GGA-PBE run on CoNiAl2 in P2_1 finished: minimum interatomic distance = 2.389 angstrom
GGA-PBEsol run on NdMn2Si2 (1 0 0) in I4/mmm, thickness t = 3.9 Å finished: density of states within about 0.2 eV of the Fermi energy = 1.523 states/eV per atom, electron spin polarization in an energy window around EF = 42.14 %, largest atomic spin magnetic moment = 3.064 Bohr magnetons
GGA-PBE run on HfTiSSe3 in Pm finished: density of states within about 0.4 eV of the Fermi energy = 0.223 states/eV per atom
GGA-PBEsol run on PbSnSe2 (11-20) in R-3m, thickness t = 8.5 Å finished: electron affinity = 3.80 eV